Calculations on NaAlTiSe4 in I-4 with HSE06 yield a calculated density of 3.354 g/cc, an average distance from each atom to its closest neighbor of 2.460 Å, an a of 6.409 Å, a unit-cell parameter c of 9.976 Å and an average distance from the Na site to its 4 nearest neighbors of 2.897 Å.
Calculations on GaAlN2 in P3m1 (ordered P3m1 structure with 38% unlike-atom pairs) with r2SCAN yield a calculated density of 4.744 g/cc, an average distance from each atom to its closest neighbor of 1.907 Å, an a of 3.146 Å and a unit-cell parameter c of 20.38 Å.
Calculations on NiGe2P3 in Cm with r2SCAN yield a calculated density of 4.460 g/cc, an average distance from each atom to its closest neighbor of 2.235 Å, an a of 6.418 Å, a unit-cell parameter b of 11.10 Å, a unit-cell parameter c of 6.564 Å and a conventional-cell β of 109.0 degrees.
Calculations on Sc2PtPdGa2 in P-6m2 with r2SCAN yield a calculated density of 8.601 g/cc, an average distance from each atom to its closest neighbor of 2.674 Å, an a of 4.386 Å, a unit-cell parameter c of 6.151 Å and an average distance from the Sc site to its 14 nearest neighbors of 2.979 Å.
With r²SCAN+D3(BJ), we obtain for CuC4P3 in Ima2 a calculated density of 2.403 g/cc, an average distance from each atom to its closest neighbor of 1.568 Å, an a of 8.052 Å, a unit-cell parameter b of 10.88 Å, a unit-cell parameter c of 6.451 Å and an average distance from the Cu site to its 5 nearest neighbors of 2.375 Å.
With r2SCAN, we obtain for MnTiCu in P4/nmm a calculated density of 7.065 g/cc, an average distance from each atom to its closest neighbor of 2.498 Å, an a of 2.874 Å, a unit-cell parameter c of 9.469 Å and an average distance from the Mn site to its 13 nearest neighbors of 2.571 Å.
Calculations on MgSc3O in Cmcm with r2SCAN yield a calculated density of 3.142 g/cc, an average distance from each atom to its closest neighbor of 2.406 Å, an a of 3.324 Å, a unit-cell parameter b of 12.39 Å, a unit-cell parameter c of 8.994 Å and a smallest separation between any scandium atom and another atom of 2.243 Å.
Calculations on Ni5CoPd3Pt in Pmm2 with r2SCAN yield a calculated density of 11.50 g/cc, an average distance from each atom to its closest neighbor of 2.534 Å, an a of 2.646 Å, a unit-cell parameter b of 3.548 Å, a unit-cell parameter c of 13.33 Å and an average distance from the Ni site to its 12 nearest neighbors of 2.608 Å.
With r2SCAN, we obtain for Ta2CrMn in Fm-3m a calculated density of 13.55 g/cc, an average distance from each atom to its closest neighbor of 2.652 Å, an a of 6.125 Å and an average distance from the Ta site to its 8 nearest neighbors of 2.652 Å.
Calculations on AlGa in Cmcm with PBEsol yield a calculated density of 4.462 g/cc, an average distance from each atom to its closest neighbor of 2.694 Å, an a of 5.455 Å, a unit-cell parameter b of 5.402 Å, a unit-cell parameter c of 4.884 Å and an average distance from the Ga site to its 5 nearest neighbors of 2.723 Å.
Calculations on Pt3Al4 in R-3m with r2SCAN yield a calculated density of 10.65 g/cc, an average distance from each atom to its closest neighbor of 2.533 Å, an a of 4.255 Å, a unit-cell parameter c of 20.68 Å and an average first-shell bond length around the Pt site of 2.747 Å.
Calculations on Pd5Mg in P-62m with PBEsol yield a calculated density of 10.39 g/cc, an average distance from each atom to its closest neighbor of 2.746 Å, an a of 4.776 Å, a unit-cell parameter c of 4.501 Å and an average distance from the Mg site to its 12 nearest neighbors of 2.763 Å.